Calculated properties

Within BEEF-vdW, orthorhombic LaInGaAl2 (space group Cmcm) is found to have a DOS near EF (about ±0.4 eV) of 0.502 states/eV per atom.

Within optPBE-vdW, orthorhombic B2NAs (space group Pmn2_1) is found to have a DOS near EF (about ±0.4 eV) of 0.056 states/eV per atom.